Relaxed structures from a DFT study of interstitial H near the interface of SiO2 on the polar faces of Al0.25Ga0.75N

They can include metastable forms and reference structures, such as a clean host or a free molecule. Learned potentials proposed many of the starting structures, and made any amorphous part.

A periodic cell (Al20Ga59H7N75O73Si33, charge -1), relaxed in r2SCAN:
267
Lattice="11.4786 0 0 -0.4415 11.4701 0 0.8757 -0.6175 24.9292" pbc="T T T"
N 2.334 8.824 0.439
N 8.521 7.157 0.495
N 4.657 11.056 0.567
N 9.443 4.142 0.666
N 6.274 4.882 0.729
N 3.329 5.704 0.707
N 0.194 6.431 0.692
N 5.449 7.927 0.674
N 7.265 1.897 0.846
N 1.072 3.383 0.831
N 10.788 9.55 0.832
N 7.821 10.326 0.845
N 1.919 0.413 0.854
N 10.414 1.12 0.909
N 4.171 2.684 0.927
Ga 8.068 5.385 1.247
Ga 10.331 7.699 1.226
Ga 4.128 9.295 1.208
Ga 6.824 0.081 1.337
Ga 3.782 0.839 1.3
Ga 11.193 4.687 1.33
Ga 1.956 7.02 1.259
Ga 7.253 8.51 1.298
Al 1.089 10.059 1.263
Al 0.632 1.648 1.446
Ga 9.056 2.379 1.393
Ga 2.826 3.96 1.413
Al 5.056 6.164 1.363
Al 9.528 10.846 1.429
Ga 5.946 3.158 1.481
N 8.089 5.436 3.225
N 2.024 7.007 3.238
N 10.332 7.713 3.199
N 7.213 8.476 3.242
N 4.158 9.222 3.203
N 1.154 9.977 3.178
N 6.824 0.084 3.283
N 3.776 0.849 3.268
N 0.678 1.64 3.306
N 9.029 2.398 3.333
N 2.858 3.989 3.343
N 11.224 4.682 3.271
N 5.057 6.21 3.26
N 9.504 10.789 3.297
N 5.958 3.197 3.389
Al 5.476 7.981 3.849
Ga 2 0.32 3.867
Ga 10.38 1.118 3.925
Ga 4.172 2.647 3.937
Ga 1.084 3.428 3.943
Ga 9.449 4.202 3.919
Al 6.374 4.965 3.902
Al 3.311 5.741 3.895
Ga 0.221 6.473 3.871
Ga 8.573 7.21 3.875
Al 2.434 8.755 3.868
Ga 10.841 9.494 3.857
Ga 7.718 10.271 3.894
Ga 4.624 11.016 3.907
Ga 7.263 1.869 3.951
N 2 0.332 5.806
N 6.397 4.96 5.789
N 3.289 5.75 5.791
N 0.261 6.443 5.839
N 8.602 7.231 5.819
N 5.482 8.019 5.752
N 2.471 8.735 5.785
N 10.85 9.505 5.8
N 7.696 10.31 5.84
N 10.388 1.11 5.854
N 7.258 1.837 5.879
N 4.174 2.646 5.87
N 1.058 3.438 5.869
N 9.515 4.212 5.861
N 4.663 11.005 5.864
Ga 9.047 2.396 6.446
Al 2 6.989 6.425
Ga 7.258 8.501 6.449
Al 4.207 9.247 6.436
Ga 9.506 10.774 6.436
Al 6.836 0.084 6.457
Ga 3.758 0.835 6.473
Ga 0.69 1.616 6.474
Ga 5.962 3.18 6.477
Ga 2.842 3.957 6.458
Al 11.255 4.694 6.461
Ga 8.146 5.455 6.508
Ga 5.075 6.229 6.469
Ga 10.381 7.732 6.452
Ga 1.136 10.023 6.462
N 6.85 0.106 8.341
N 11.267 4.669 8.346
N 2.019 6.982 8.321
N 4.269 9.219 8.335
N 3.737 0.88 8.416
N 0.735 1.571 8.412
N 9.05 2.389 8.358
N 5.935 3.215 8.425
N 2.877 3.918 8.389
N 5.136 6.211 8.434
N 10.375 7.755 8.39
N 7.251 8.475 8.389
N 1.165 10.086 8.419
N 9.53 10.763 8.368
N 8.109 5.433 8.457
Ga 10.389 1.111 8.946
Al 4.184 2.667 8.932
Ga 7.282 1.902 9.012
Ga 9.497 4.163 9.024
Ga 3.349 5.693 9.028
Ga 0.226 6.466 8.965
Al 5.548 7.968 9.046
Ga 2.485 8.772 8.988
Ga 7.738 10.274 8.964
Ga 4.647 11.042 8.992
Al 2.033 0.354 9.086
Ga 1.105 3.38 9.062
Al 6.388 4.939 9.124
Ga 8.61 7.233 9.082
Ga 10.881 9.522 9.063
N 10.371 1.135 10.844
N 4.152 2.711 10.762
N 9.515 4.099 10.935
N 0.281 6.5 10.889
N 5.567 7.973 10.932
N 2.522 8.727 10.936
N 7.784 10.286 10.885
N 4.646 11.028 10.938
N 2.057 0.379 11.032
N 7.326 1.916 10.956
N 1.058 3.295 11.014
N 3.29 5.726 10.999
N 8.652 7.226 11.014
N 10.925 9.562 11.035
N 6.38 4.912 11.09
Al 2 6.996 11.253
Ga 9.543 10.821 11.394
Ga 6.879 0.106 11.501
Ga 3.885 0.967 11.498
Ga 11.281 4.684 11.538
Al 0.604 1.505 11.61
Al 9.084 2.359 11.561
Ga 5.88 3.064 11.571
Ga 2.835 3.891 11.641
Ga 8.227 5.405 11.634
Ga 7.328 8.517 11.643
Al 4.278 9.239 11.56
Ga 10.425 7.746 11.736
Ga 1.248 10.036 11.742
Ga 5.061 6.238 11.778
O 5.073 1.972 13.023
H 4.453 9.114 13.088
O 11.625 0.82 13.167
O 9.305 2.065 13.25
H 2.886 3.83 13.161
O 6.964 -0.04 13.269
O 11.386 5.16 13.282
H 10.554 7.86 13.253
O 8.684 5.26 13.37
O 7.535 8.906 13.413
O 1.726 9.728 13.472
O 4.914 6.186 13.613
Si 10.24 0.996 14.019
Si 7.411 10.372 14.076
O 8.985 11.009 14.054
Si 10.067 5.261 14.189
Si 5.174 2.299 14.63
O 6.331 3.467 14.726
O 3.165 7.814 14.729
Si 2.656 9.359 14.73
O 3.899 10.403 14.856
Si 4.062 6.486 14.954
O 3.701 2.761 15.129
O 10.117 4.024 15.222
O 2.969 5.29 15.221
O 10.053 6.574 15.179
O 10.649 1.486 15.508
O 6.58 10.297 15.488
O 5.621 1.079 15.579
O 1.125 3.303 15.674
Si 2.665 3.809 15.799
Si 5.106 10.94 15.78
O 7.694 5.622 15.869
Si 11.045 2.985 16.004
Si 7.059 4.112 16.031
O 1.82 9.513 16.106
O 4.977 6.639 16.341
Si 8.888 6.689 16.275
O 8.541 8.274 16.515
O 8.076 3.043 16.697
O 10.796 9.699 16.705
O 5.858 4.304 17.111
Si 0.804 9.409 17.315
O 4.675 10.579 17.299
O 2.93 3.828 17.377
Si 9.336 9.42 17.353
O 10.566 3.085 17.57
Si 5.509 5.793 17.647
O 8.421 10.744 17.584
O 9.394 6.201 17.741
Si 9 2.98 18.036
O 0.873 7.939 18.038
O 1.22 10.552 18.412
O 6.842 6.293 18.485
O 4.324 5.639 18.735
Si 5.202 -0.424 18.834
O 8.781 1.595 18.822
Si 3.056 4.624 18.753
Si 8.309 0.062 18.91
Si 8.349 5.783 18.907
O 9.737 8.972 18.87
O 8.501 4.169 19.038
O 1.749 5.547 19.007
O 6.728 -0.004 19.095
O 4.301 0.913 19.063
Si 1.286 7.061 19.339
O 3.268 3.433 19.82
O 4.307 9.784 19.772
Si 1.529 -0.365 19.93
O 1.994 1.174 20.141
Si 3.48 1.86 20.103
O 2.53 7.809 20.052
Si 9.786 9.874 20.223
O 8.482 10.814 20.236
O 8.822 6.471 20.29
O 11.501 6.886 20.353
O 11.031 10.895 20.374
Si 3.182 9.12 20.733
O 2.022 10.236 20.925
Si 10.083 7.126 21.066
O 9.858 8.711 21.329
O 4.358 1.894 21.463
O 5.82 -0.262 22.054
O 3.651 8.667 22.233
Si 5.269 1.153 22.552
O 10.07 6.449 22.567
O 6.16 8.628 23.138
O 5.376 4.179 23.215
O 1.58 7.303 23.24
O 6.468 1.929 23.333
O 11.501 4.278 23.256
O 2.78 4.687 23.332
O 10.242 1.901 23.361
O 8.807 4.08 23.369
O 7.404 6.232 23.399
O 1.581 0.859 23.475
O 4.694 6.603 23.528
Ga 6.044 10.37 23.499
O 8.235 -0.578 23.552
O 8.721 8.309 23.619
Si 2.728 8.366 23.551
O 10.366 10.323 23.604
O 4.158 0.641 23.701
Ga 7.044 3.705 23.71
Ga 1.218 5.562 23.666
Si 8.956 6.724 23.7
O 2.026 9.844 23.701
Si 10.242 3.447 23.778
Si 4.23 5.064 23.836
Si 6.165 7.232 23.829
Ga 11.315 0.569 23.858
Si 2.751 -0.067 24.023
Si 8.893 9.845 24.003
H 8.108 1.249 24.75
H 1.977 2.756 24.735
H 11.608 9.023 24.74
H 5.138 2.104 24.843

A periodic cell (Al20Ga59H7N75O73Si33, net moment 1 μB), relaxed in r2SCAN:
267
Lattice="11.4786 0 0 -0.4415 11.4701 0 0.8757 -0.6175 24.9292" pbc="T T T"
N 2.322 8.83 0.445
N 8.503 7.17 0.499
N 4.64 11.061 0.574
N 9.422 4.15 0.673
N 6.257 4.889 0.74
N 3.316 5.711 0.713
N 0.179 6.44 0.694
N 5.434 7.931 0.683
N 1.054 3.389 0.835
N 10.771 9.556 0.836
N 7.799 10.328 0.845
N 1.902 0.417 0.86
N 10.394 1.128 0.919
N 7.243 1.901 0.857
N 4.153 2.688 0.937
Ga 10.312 7.704 1.225
Ga 4.114 9.3 1.213
Ga 6.805 0.084 1.345
Ga 3.766 0.843 1.306
Ga 11.175 4.693 1.327
Ga 8.048 5.395 1.251
Ga 1.941 7.025 1.261
Ga 7.233 8.516 1.306
Al 1.073 10.062 1.264
Al 0.614 1.653 1.448
Ga 9.032 2.386 1.397
Ga 2.808 3.967 1.415
Al 5.039 6.17 1.373
Al 9.506 10.85 1.428
Ga 5.928 3.164 1.491
N 8.062 5.439 3.236
N 2.003 7.006 3.247
N 10.306 7.711 3.202
N 4.139 9.225 3.216
N 1.134 9.975 3.184
N 6.799 0.084 3.296
N 3.757 0.849 3.278
N 0.653 1.641 3.312
N 8.996 2.399 3.341
N 2.837 3.992 3.348
N 11.199 4.684 3.271
N 5.036 6.215 3.277
N 7.188 8.48 3.254
N 9.474 10.789 3.299
N 5.933 3.2 3.403
Ga 10.814 9.493 3.845
Ga 1.978 0.321 3.86
Ga 10.35 1.119 3.917
Ga 4.147 2.649 3.942
Ga 1.062 3.434 3.935
Ga 9.424 4.204 3.914
Al 6.348 4.966 3.915
Al 3.29 5.74 3.902
Ga 0.198 6.472 3.866
Ga 8.546 7.214 3.878
Al 5.453 7.986 3.865
Al 2.418 8.754 3.87
Ga 7.69 10.273 3.904
Ga 4.602 11.017 3.921
Ga 7.231 1.868 3.963
N 1.973 0.329 5.803
N 6.362 4.956 5.812
N 3.268 5.743 5.806
N 0.235 6.436 5.842
N 8.566 7.232 5.829
N 5.456 8.025 5.782
N 2.459 8.726 5.796
N 10.816 9.496 5.79
N 10.345 1.108 5.851
N 7.212 1.829 5.9
N 4.142 2.644 5.881
N 1.033 3.443 5.865
N 9.484 4.208 5.86
N 7.661 10.306 5.861
N 4.636 11.004 5.893
Ga 0.653 1.62 6.437
Ga 9 2.397 6.436
Al 1.973 6.978 6.419
Ga 10.351 7.723 6.437
Ga 1.105 10.01 6.423
Ga 9.476 10.767 6.424
Al 6.807 0.076 6.489
Ga 3.728 0.837 6.477
Ga 5.92 3.174 6.5
Ga 2.813 3.949 6.466
Al 11.223 4.685 6.456
Ga 8.122 5.45 6.501
Ga 5.046 6.235 6.479
Ga 7.233 8.501 6.473
Al 4.184 9.254 6.465
N 11.226 4.648 8.349
N 1.991 6.963 8.326
N 6.823 0.083 8.399
N 3.689 0.88 8.428
N 0.683 1.573 8.367
N 8.981 2.386 8.351
N 2.841 3.91 8.41
N 10.342 7.731 8.378
N 7.228 8.473 8.437
N 4.246 9.239 8.404
N 1.131 10.052 8.371
N 9.502 10.747 8.359
N 5.883 3.21 8.465
N 8.084 5.425 8.454
N 5.107 6.236 8.465
Ga 10.337 1.112 8.888
Ga 0.19 6.444 8.948
Ga 2.437 8.754 8.947
Al 1.955 0.329 9.007
Ga 7.234 1.883 9.043
Al 4.127 2.653 8.988
Ga 9.455 4.141 9.026
Ga 3.322 5.68 9.035
Ga 10.854 9.495 9.025
Ga 7.735 10.269 9.007
Ga 4.605 11.096 9.049
Ga 1.064 3.358 9.052
Al 6.365 4.954 9.099
Ga 8.591 7.211 9.083
Al 5.531 7.981 9.082
N 10.273 1.157 10.765
N 4.081 2.687 10.834
N 1.819 0.293 10.886
N 9.469 4.055 10.95
N 0.256 6.459 10.871
N 2.508 8.694 10.932
N 7.996 10.128 10.937
N 7.226 1.955 10.988
N 1.01 3.249 11.025
N 3.271 5.718 11.018
N 8.646 7.166 11.018
N 10.942 9.469 10.983
N 4.471 11.099 11.033
N 6.364 4.997 11.061
N 5.53 8.05 11.056
Al 1.964 6.961 11.246
Al 4.207 9.309 11.339
H 7.369 10.75 11.431
Ga 9.731 10.845 11.434
Al 0.485 1.456 11.526
Ga 5.808 3.223 11.493
Ga 11.242 4.649 11.523
Al 9.006 2.313 11.562
Ga 3.477 0.969 11.675
Ga 2.77 3.878 11.677
Ga 8.226 5.376 11.658
Ga 10.418 7.702 11.721
Ga 7.384 8.432 11.733
Ga 1.198 9.993 11.691
Ga 5.024 6.244 11.79
Ga 6.24 0.65 11.992
O 11.326 0.415 12.96
O 5.472 2.071 13.067
O 6.526 11.001 13.123
O 9.193 1.897 13.245
H 2.814 3.9 13.197
H 10.548 7.845 13.238
O 11.41 5.147 13.256
O 8.711 5.244 13.391
O 1.796 9.677 13.401
O 7.599 8.695 13.529
O 5.024 6.133 13.619
Si 10.123 0.842 14.037
Si 10.109 5.241 14.189
Si 7.404 10.159 14.176
O 8.853 10.931 14.349
O 3.33 7.834 14.563
Si 5.329 2.364 14.682
Si 2.693 9.33 14.684
O 3.963 10.36 14.708
O 6.443 3.534 14.822
Si 4.157 6.476 14.942
O 3.831 2.816 15.088
O 10.184 3.97 15.182
O 3.018 5.327 15.204
O 10.144 6.544 15.187
O 10.815 1.45 15.361
O 5.705 1.036 15.509
O 6.504 10.172 15.532
O 1.225 3.287 15.632
Si 2.752 3.831 15.772
Si 5.075 10.91 15.761
Si 11.141 2.941 15.942
O 7.788 5.658 15.919
Si 7.168 4.157 16.118
O 1.91 9.435 16.079
O 5.044 6.636 16.339
Si 8.988 6.725 16.285
O 8.639 8.317 16.459
O 8.172 3.048 16.716
O 10.897 9.719 16.672
O 5.963 4.327 17.192
O 3.024 3.862 17.347
Si 0.887 9.401 17.306
Si 9.43 9.459 17.313
O 4.545 10.619 17.255
O 10.664 2.991 17.512
O 8.525 10.792 17.528
Si 5.583 5.824 17.681
O 9.487 6.276 17.762
Si 9.11 2.971 18.042
O 0.925 7.942 18.039
O 1.317 10.56 18.373
O 6.925 6.325 18.505
Si 3.117 4.649 18.738
O 4.376 5.68 18.741
Si 5.212 -0.415 18.801
O 8.823 1.603 18.838
O 9.797 8.989 18.828
O 6.771 -0.058 18.943
Si 8.359 0.061 18.862
Si 8.442 5.815 18.915
O 8.649 4.2 19.013
O 1.799 5.557 18.982
O 4.379 0.953 19.072
Si 1.336 7.064 19.346
O 3.32 3.454 19.796
O 4.332 9.804 19.755
Si 1.575 -0.348 19.891
O 2.58 7.819 20.048
O 2.039 1.191 20.092
Si 3.521 1.884 20.098
Si 9.83 9.885 20.187
O 8.502 10.795 20.19
O 8.884 6.488 20.309
O 11.063 10.925 20.294
O 11.557 6.884 20.365
Si 3.212 9.14 20.731
O 2.042 10.249 20.904
Si 10.144 7.144 21.087
O 9.929 8.738 21.305
O 4.354 1.917 21.48
O 5.818 -0.244 22.051
O 3.66 8.695 22.237
Si 5.262 1.165 22.566
O 10.099 6.477 22.589
O 5.372 4.195 23.217
O 1.59 7.305 23.23
O 6.154 8.639 23.151
O 11.493 4.281 23.266
O 2.772 4.689 23.338
O 6.456 1.939 23.354
O 10.223 1.911 23.368
O 8.797 4.098 23.373
O 7.401 6.247 23.401
O 1.568 0.865 23.482
O 4.682 6.614 23.533
Si 2.729 8.374 23.55
Ga 6.031 10.381 23.502
O 8.221 -0.563 23.555
O 8.722 8.326 23.595
O 10.352 10.337 23.613
O 4.149 0.64 23.704
Ga 7.035 3.716 23.718
Ga 1.211 5.568 23.667
Si 8.953 6.741 23.7
O 2.015 9.848 23.701
Si 10.228 3.457 23.784
Si 4.221 5.073 23.84
Si 6.156 7.239 23.834
Ga 11.301 0.583 23.867
Si 2.738 -0.063 24.027
Si 8.877 9.857 24.002
H 1.961 2.761 24.739
H 11.592 9.031 24.744
H 8.082 1.253 24.761
H 5.126 2.109 24.853

A periodic cell (Al20Ga59H7N75O73Si33, net moment 1 μB), relaxed in r2SCAN:
267
Lattice="11.4786 0 0 -0.4415 11.4701 0 0.8757 -0.6175 24.9292" pbc="T T T"
N 2.324 8.825 0.439
N 8.516 7.157 0.486
N 4.646 11.052 0.574
N 9.432 4.14 0.672
N 6.265 4.879 0.737
N 3.32 5.703 0.713
N 0.186 6.432 0.696
N 5.442 7.921 0.678
N 1.061 3.381 0.837
N 10.78 9.551 0.834
N 7.809 10.317 0.841
N 1.908 0.407 0.854
N 10.401 1.119 0.917
N 7.253 1.891 0.853
N 4.16 2.681 0.939
Ga 8.058 5.387 1.244
Ga 10.32 7.699 1.223
Ga 4.119 9.29 1.21
Ga 6.814 0.074 1.341
Ga 3.77 0.835 1.305
Ga 11.182 4.686 1.331
Ga 1.947 7.02 1.261
Ga 7.244 8.504 1.298
Al 1.08 10.056 1.269
Al 0.621 1.644 1.447
Ga 9.041 2.378 1.395
Ga 2.814 3.959 1.417
Al 5.046 6.161 1.367
Al 9.514 10.843 1.429
Ga 5.936 3.154 1.487
N 8.072 5.435 3.228
N 2.009 7.007 3.246
N 10.315 7.712 3.202
N 7.195 8.473 3.248
N 4.141 9.217 3.213
N 1.137 9.976 3.188
N 6.804 0.078 3.291
N 3.759 0.844 3.278
N 0.66 1.635 3.311
N 9.008 2.394 3.339
N 11.206 4.681 3.276
N 5.042 6.208 3.268
N 9.482 10.785 3.301
N 5.943 3.191 3.398
N 2.842 3.987 3.35
Ga 1.982 0.319 3.871
Ga 10.36 1.115 3.92
Ga 4.155 2.643 3.937
Ga 1.066 3.426 3.937
Ga 9.429 4.199 3.915
Al 6.358 4.962 3.902
Al 3.295 5.74 3.896
Ga 0.204 6.473 3.867
Ga 8.556 7.209 3.874
Al 5.459 7.979 3.856
Al 2.418 8.754 3.875
Ga 10.821 9.493 3.855
Ga 7.696 10.267 3.9
Ga 4.606 11.01 3.914
Ga 7.244 1.861 3.957
N 1.976 0.333 5.818
N 6.376 4.955 5.794
N 3.269 5.752 5.797
N 0.24 6.445 5.843
N 8.581 7.229 5.825
N 5.459 8.018 5.77
N 2.45 8.737 5.804
N 10.822 9.507 5.804
N 10.36 1.106 5.854
N 7.231 1.823 5.894
N 4.152 2.642 5.877
N 1.034 3.438 5.868
N 9.489 4.205 5.863
N 7.664 10.306 5.856
N 4.634 10.996 5.883
Ga 9.02 2.389 6.445
Ga 2.819 3.956 6.444
Al 11.229 4.694 6.447
Al 1.979 6.989 6.426
Ga 10.358 7.733 6.445
Ga 9.473 10.774 6.433
Al 6.8 0.073 6.478
Ga 3.736 0.833 6.476
Ga 0.656 1.618 6.463
Ga 5.94 3.173 6.473
Ga 8.126 5.452 6.501
Ga 5.056 6.223 6.468
Ga 7.239 8.495 6.456
Al 4.184 9.243 6.457
Ga 1.104 10.024 6.46
N 11.236 4.673 8.334
N 1.999 6.987 8.334
N 6.789 0.084 8.38
N 3.706 0.882 8.432
N 0.686 1.581 8.407
N 9.015 2.377 8.365
N 5.912 3.204 8.426
N 2.85 3.924 8.38
N 5.12 6.202 8.444
N 10.353 7.761 8.391
N 7.23 8.461 8.407
N 4.243 9.207 8.386
N 1.118 10.093 8.429
N 9.48 10.764 8.371
N 8.089 5.429 8.457
Al 4.157 2.678 8.921
Ga 0.199 6.465 8.948
Al 1.987 0.374 9.048
Ga 10.349 1.099 8.959
Ga 7.247 1.885 9.013
Ga 1.076 3.393 9.031
Ga 9.471 4.155 9.007
Ga 3.331 5.692 9.018
Ga 2.443 8.781 8.987
Ga 7.699 10.264 8.979
Ga 4.584 11.027 9.048
Al 6.375 4.92 9.115
Ga 8.601 7.22 9.079
Al 5.534 7.95 9.054
Ga 10.82 9.534 9.057
N 4.122 2.774 10.757
N 10.327 1.121 10.865
N 9.494 4.083 10.919
N 0.267 6.485 10.87
N 2.359 8.77 10.944
N 7.71 10.265 10.902
N 1.991 0.418 10.995
N 7.292 1.87 10.964
N 1.036 3.32 10.983
N 3.282 5.752 11.002
N 8.702 7.19 11.021
N 5.734 7.776 10.962
N 4.502 11.079 11.039
N 6.394 4.855 11.085
N 10.805 9.582 11.054
Al 1.972 6.999 11.233
Ga 6.794 0.074 11.515
Ga 3.79 1.078 11.492
Al 9.047 2.358 11.545
Ga 11.25 4.683 11.518
H 5.12 8.414 11.532
Ga 9.433 10.845 11.51
Al 0.563 1.56 11.566
Ga 5.872 3.038 11.566
Ga 2.789 3.929 11.637
Ga 8.226 5.378 11.635
Ga 1.076 10.111 11.625
Ga 10.448 7.718 11.738
Ga 7.428 8.478 11.663
Ga 5.069 6.109 11.792
Al 3.689 9.638 11.994
O 5.057 1.988 13.025
O 11.709 0.935 13.172
O 9.319 2.127 13.241
H 2.841 3.838 13.158
H 10.678 7.883 13.247
O 6.949 -0.077 13.284
O 11.378 5.156 13.262
O 2.338 9.94 13.257
O 8.68 5.254 13.372
O 7.577 8.894 13.438
O 4.946 6.127 13.622
O 9.078 11.033 13.769
Si 10.293 1.072 13.963
Si 7.493 10.385 14.035
Si 10.069 5.251 14.185
Si 5.188 2.302 14.633
O 3.171 7.771 14.623
O 6.36 3.45 14.735
Si 2.865 9.351 14.745
Si 4.075 6.436 14.944
O 4.257 10.149 14.87
O 3.717 2.754 15.139
O 10.134 4.019 15.222
O 2.96 5.274 15.218
O 10.069 6.574 15.161
O 10.625 1.471 15.493
O 6.839 10.417 15.532
O 5.62 1.051 15.552
O 1.134 3.265 15.673
Si 2.666 3.79 15.806
Si 5.315 10.936 15.82
O 7.717 5.63 15.866
O 1.839 9.592 15.949
Si 11.048 2.971 16.008
Si 7.084 4.118 16.035
O 4.974 6.655 16.322
Si 8.918 6.697 16.272
O 8.6 8.291 16.516
O 8.09 3.05 16.718
O 10.86 9.702 16.676
O 5.867 4.325 17.093
Si 0.884 9.426 17.249
O 4.829 10.581 17.315
O 2.942 3.828 17.377
Si 9.408 9.425 17.362
O 10.584 3.077 17.57
Si 5.532 5.815 17.635
O 8.524 10.764 17.62
O 9.426 6.203 17.732
O 0.99 7.95 17.949
Si 9.021 2.994 18.056
O 1.339 10.557 18.333
O 6.871 6.315 18.46
Si 3.092 4.634 18.747
O 4.345 5.667 18.716
Si 5.301 -0.433 18.868
Si 8.398 0.07 18.95
O 8.822 1.615 18.854
Si 8.377 5.806 18.904
O 9.824 8.961 18.864
O 8.525 4.192 19.046
O 1.783 5.556 18.989
O 6.821 -0.023 19.148
O 4.395 0.905 19.065
Si 1.33 7.078 19.297
O 3.352 3.447 19.803
O 4.384 9.756 19.762
Si 1.622 -0.35 19.858
O 2.556 7.833 20.025
O 2.057 1.197 20.051
Si 3.549 1.869 20.079
Si 9.882 9.874 20.215
O 8.847 6.514 20.274
O 11.523 6.907 20.284
O 8.584 10.819 20.262
O 11.127 10.894 20.29
Si 3.236 9.123 20.723
O 2.11 10.277 20.876
Si 10.127 7.137 21.052
O 9.953 8.726 21.331
O 4.378 1.896 21.463
O 5.809 -0.269 22.064
O 3.66 8.657 22.228
O 10.085 6.449 22.547
Si 5.272 1.153 22.565
O 6.162 8.625 23.146
O 5.37 4.169 23.226
O 1.58 7.302 23.233
O 6.474 1.924 23.344
O 11.498 4.278 23.265
O 2.776 4.684 23.335
O 10.23 1.903 23.366
O 8.804 4.09 23.375
O 7.407 6.234 23.394
O 1.572 0.862 23.48
O 4.694 6.597 23.53
Si 2.727 8.367 23.545
Ga 6.039 10.366 23.509
O 8.228 -0.578 23.555
O 8.735 8.31 23.592
O 10.36 10.329 23.607
O 4.15 0.653 23.706
Ga 7.042 3.703 23.716
Ga 1.216 5.562 23.671
Si 8.962 6.723 23.682
O 2.031 9.849 23.678
Si 10.236 3.448 23.783
Si 4.226 5.06 23.841
Si 6.164 7.226 23.831
Ga 11.306 0.574 23.865
Si 2.745 -0.064 24.022
Si 8.887 9.842 23.998
H 1.967 2.754 24.741
H 11.601 9.027 24.743
H 8.093 1.244 24.757
H 5.124 2.102 24.853
